Within PBEsol, trigonal Ga2BAl3N6 [P31m] ((0001)-plane biaxial strain: +2%) is found to have an electron effective mass of 0.28 m_e.

Within PBE+D3(BJ), tetragonal MgSnO2 [P4mm] is found to have an electron effective mass of 0.51 m_e.

Ba3ZrTi2O9 [Cmm2] (+0.8% biaxial strain in the (100) plane) was studied in PBEsol, where its electron effective mass equals 0.63 m_e.

Within r2SCAN, trigonal Al4TeSe2S [P3m1] is found to have an electron effective mass of 0.68 m_e.

Within TPSS, cubic AgRbCsAsCl6 [F-43m] (constrained to the CsRbAgSbCl6 lattice) is found to have an electron effective mass of 0.35 m_e.

Within PBE+D3, In4AlN5 [C2/m] (-1% biaxial strain in the (001) plane) is found to have an electron effective mass of 0.11 m_e.

Within GLLB-SC, a sheet of WMoSe4 (-0.5% biaxial strain in its plane) (remark: doubtful) is found to have an electron effective mass of 0.68 m_e.

Within PBE, Sr2HfPbO6 [C2/m] is found to have an electron effective mass of 0.39 m_e.